Simulation summary

According to r2SCAN meta-GGA, CsLa(SeO3)2 in C2/c has a La quadrupolar coupling constant C_Q (absolute value) of 42.6 MHz, a highest-frequency La NQR line of 8.39 MHz, an EFG V_zz (Se) of -34.9 ×10²¹ V/m² and a η_Q(Se) of 0.18.

At the r²SCAN+rVV10 level, La8PdAs3Te4 in R-3m shows a distance between the nearest lanthanum and palladium atoms of 3.03 Å, a distance between the nearest lanthanum and arsenic atoms of 3.05 Å and a distance between the nearest lanthanum and tellurium atoms of 3.27 Å.

According to r²SCAN+rVV10, FeIn2Te4 in I-4 has a calculated minimum direct band gap of 0.70 eV and a calculated band gap with SOC of 0.43 eV.

At the HSE06 hybrid DFT level, Sr2Cu4AgSb3 in P-4m2 shows a calculated band gap with SOC of 0.00 eV.